| crystal | case | method | remark | q$_{min}$ (most negative stable charge) [e] |
|---|---|---|---|---|
| gallium nitride (GaN) | Be-vacancy pair ($\mathrm{Be_{Ga}}$–$\mathrm{Va_{Ga}}$) | HSE06 | Be_Ga–v_Ga(-4) may not be converged; Be_Ga–v_Ga can rearrange into a lower defect; shallow levels aren't counted | -4 |
| 3C-silicon carbide | substitutional Al on the Si site ($\mathrm{Al_{Si}}$) | HSE06 | shallow levels aren't counted | -1 |